[LDA] ordered Mg0.5Zn1.5MnSe3 (space group #189) (remark: doubtful: it includes the strain energy of another functional's geometry): MgMn5Se6–MgZn5Se6 mixing energy (P-62m endmembers as reference) = 1.700 meV per atom
[GGA-PBEsol] Pd8InGa2 (space group #71), zinc-for-palladium substitution (next to 2 Ga, 2 In and 7 Pd), site fraction 1/24: substitution energy = -0.40 eV
[EAM (force field)] Pd4Ag3 (space group #12): mean atomic volume = 15.5 Å³ per atom
[HSE] NbNi3, slab cut parallel to the (001) plane, ≈14-Å-thick layer: DOS within ~0.2 eV of E_F = 0.383 states/eV per atom